GaP in F-43m, no. 216, Be_Ga at the (110) APB, after in-plane rigid-body translation from the ideal configuration, in the -1 charge state
functional: r2SCAN (VASP)
net atomic charge of Be from Bader analysis, site nearest the fault plane: 1.5 e
distance from Be on the site closest to the fault plane to its nearest P neighbor: 2.175 Å
off-center displacement of Be at the site closest to the fault plane: 0.14 Å
QTAIM charge of Be at a site remote from the fault: 1.6 e
minimum Be–P distance far from the fault plane: 2.205 Å
distance of the Be atom from its ideal site in the bulk-like region far from the fault: 0.00 Å

GaN in P63mc, Be on Ga's site at the I1 stacking fault on (0001), charge -1
functional: r2SCAN meta-GGA
net atomic charge of Be from Bader analysis, site nearest the fault plane: 1.73 e
nearest-neighbor distance of Be on the site nearest the fault plane: 1.826 Å
QTAIM charge of Be at a site remote from the fault: 1.74 e
shortest interatomic distance to Be at a site far from the fault: 1.828 Å

wurtzite BeO, O-site vacancy, q = -2
functional: r2SCAN meta-GGA
remark: leaves out electrons in basins with no nucleus
⟨q<sub>Bader</sub>⟩ over 2 Be atoms at 1.2 Å from the defect centre: 1.59 e
QTAIM charge of a single Be atom 1.6 Å away from the defect centre: 1.66 e
QTAIM charge of a single Be atom 1.7 Å away from the defect centre: 0.34 e
QTAIM charge of a single Be atom 2.1 Å away from the defect centre: 1.66 e
⟨q<sub>Bader</sub>⟩ over 2 O atoms at 2.6 Å from the defect centre: -1.74 e
⟨q<sub>Bader</sub>⟩ over 5 O atoms at 2.7 Å from the defect centre: -1.74 e

GaSb in F-43m, no. 216, Be_Ga at the (110) APB, q = -1
functional: r2SCAN (VASP)
net atomic charge of Be from Bader analysis, site nearest the fault plane: 1.4 e
distance from Be on the site closest to the fault plane to its nearest Ga neighbor: 2.275 Å
off-center displacement of Be at the site closest to the fault plane: 0.14 Å
QTAIM charge of Be at a site remote from the fault: 1.4 e
minimum Be–Sb distance far from the fault plane: 2.484 Å
distance of the Be atom from its ideal site in the bulk-like region far from the fault: 0.01 Å

BN in F-43m, no. 216, substitutional Be solute on the B site at a coherent (111) twin boundary, rotation twin, q = -1
functional: r2SCAN meta-GGA
net atomic charge of Be from Bader analysis, site nearest the fault plane: 1.70 e
nearest-neighbor distance of Be on the site nearest the fault plane: 1.651 Å
QTAIM charge of Be at a site remote from the fault: 1.70 e
shortest interatomic distance to Be at a site far from the fault: 1.65 Å

GaAs in F-43m, Be on Ga's site at the extrinsic stacking fault on (111), charge -1
functional: r2SCAN (VASP)
net atomic charge of Be from Bader analysis, site nearest the fault plane: 1.5 e
distance from Be on the site closest to the fault plane to its nearest As neighbor: 2.295 Å
off-center displacement of Be at the site closest to the fault plane: 0.00 Å
QTAIM charge of Be at a site remote from the fault: 1.5 e
minimum Be–As distance far from the fault plane: 2.295 Å
distance of the Be atom from its ideal site in the bulk-like region far from the fault: 0.00 Å

Ru in Fm-3m, Be on Ru's site at the intrinsic stacking fault on (111)
functional: r2SCAN (VASP)
net atomic charge of Be from Bader analysis, site nearest the fault plane: 1.4 e
distance from Be on the site closest to the fault plane to its nearest Ru neighbor: 2.634 Å
off-center displacement of Be at the site closest to the fault plane: 0.04 Å
QTAIM charge of Be at a site remote from the fault: 1.3 e
minimum Be–Ru distance far from the fault plane: 2.670 Å
distance of the Be atom from its ideal site in the bulk-like region far from the fault: 0.00 Å

CdSe in P6<sub>3</sub>mc, no. 186, Be substituting for Cd at the I2 intrinsic stacking fault on (0001), q = 0
functional: r2SCAN (VASP)
net atomic charge of Be from Bader analysis, site nearest the fault plane: 1.6 e
distance from Be on the site closest to the fault plane to its nearest Se neighbor: 2.304 Å
off-center displacement of Be at the site closest to the fault plane: 0.01 Å
QTAIM charge of Be at a site remote from the fault: 1.6 e
minimum Be–Se distance far from the fault plane: 2.311 Å
distance of the Be atom from its ideal site in the bulk-like region far from the fault: 0.01 Å